I41/amd TiO2 (anatase) as a freestanding (112) slab 6 cation layers thick, 1 NH3 adsorbed on each surface per 29 Å² cell by one-shot HSE06 on r2SCAN+rVV10 orbitals and geometries (remark: not checked against measurements; these methods wrongly put other TiO2 phases below rutile) -> E_rel (refs. bulk P42/mnm rutile and free NH3, 0 K) -17.0 meV per cation, bulk transformation energy from rutile (P42/mnm) to the polymorph from which the slab was cut -90.5 meV per cation